DFT results

| Crystal | System | Method | Remark | C_Q(⁶⁷Zn) [MHz] |
|---|---|---|---|---|
| non-crystalline InGaZnO4 | Zn atom (bonded to 4 O; 2.60 Å from the defect) at interstitial H (charge -1; as a hydroxyl; nearest metals Zn at 2.3 Å, Ga at 2.4 Å, Zn at 2.6 Å, Ga at 2.7 Å and Zn at 2.7 Å) | LAK on r²SCAN geometries | such values missed their lab check; a learned potential made the glass; the structure isn't a minimum in HSE06; it may ionize in a larger cell; metals trap two of the electrons, and in HSE06 such forms are almost never as stable as charge +1; includes a lasting rearrangement of the glass | 18.3 |